Simulation summary

OrbMol (a learned potential, on PBE0 structures) predicts that H3Si-SiH2Cl bond activation by insertion of AlF has an insertion barrier relative to separated reactants of 134.54 kJ/mol, an E(products) − E(reactants) of -39.78 kJ/mol and a ΔE_ST of the inserting species of 70.23 kJ/mol.
r2SCAN (our DFT code, unrelaxed) gives S for Si in plane 2 (site 1, with 1 Ti and 4 Si as neighbours) at a contact of amorphous Ti0.50Si0.50 on Si, sample 11 a segregation energy relative to the bulk of -0.828 eV and a change in n-type Schottky barrier height of -0.113 eV.
HSE06 gives Te migration along O-Si⁴⁺-O in a-SiO2 under +2.0% strain (model A, around site 1, Si-O-Si angles 119° and 138°) a formation energy with respect to the atom in crystalline silicon of 1.48 eV, a net energy change on hopping of -0.0654 eV and an E_m of 0.374 eV.
PET-MAD (a learned potential) gives Se hopping along Si²⁺-Si³⁺-O at a Si(001)/SiO2 interface, model B (entry 15: Si-Si 2.32 Å, Si-O-Si 138°) at -1.5% strain with charge +1 a net energy change on hopping of 3.34 eV and an E_m of 4.14 eV.
PET-MAD (a learned potential) gives a (20-23) grain boundary in ruthenium where S occupies void 1 and C occupies void 3 a segregation energy per point defect of -0.98 eV, an E_GB of 0.481 J/m^2 and a GB expansion e_GB of 0.664 Å.
PET-MAD (a learned potential) predicts that O hopping along Si³⁺-Si³⁺-O in amorphous SiO2 with an oxygen vacancy (entry 3: Si-Si 2.32 Å, Si-O-Si 119°) has a formation energy with respect to the atom in crystalline silicon of -2.29 eV and an E_m of 7.58 eV.
kinetic Monte Carlo on r2SCAN (our DFT code) predicts that O_ads on Pt(111) (O2 dose 1000 L, dosing temperature 350 K) has an atomic oxygen coverage Θ of 0.23 ML.
PET-MAD (a learned potential) gives a Σ5(210) grain boundary in Rh with Si in hole 1 and P for its tight atom a segregation energy per point defect of -1.40 eV, an E_GB of -1.39 J/m^2 and a GB expansion e_GB of 1.88 Å.
a tunnelling model on HSE06 + spin-orbit coupling predicts that the In-on-Si defect in atomic layer 4 (site 2, next to 4 Si atoms) of the Si/amorphous Ti0.50Si0.50 junction, sample 3 has a base-10 logarithm of the contact resistivity in Ω·cm² of -8.93.
LDA (CP2K, unrelaxed, minimal basis) gives a Σ11(113) Mo grain boundary with C segregated to interstitial site 3 a grain boundary specific resistivity of 0.5115 fΩ m².
HSE06 (VASP) gives O/Pd(1 ML)/Ru/Ir(111) a ΔE_ads(O, θ = 1/4 ML) of -0.411 eV, an energy of adsorption of additional oxygen from 1/4 up to 1/2 monolayer coverage of 0.15 eV, a differential O chemisorption energy (1/2 → 1 ML) of 1.21 eV and a work function change at 1/4 ML of 1.68 eV.
r2SCAN (our DFT code, relaxing) predicts that the S-doped Mo Σ5(310) GB (tight-site substitution) has a segregation energy per point defect of -2.78 eV, a GB expansion e_GB of 0.790 Å and a grain boundary specific resistivity of 1.438 fΩ m².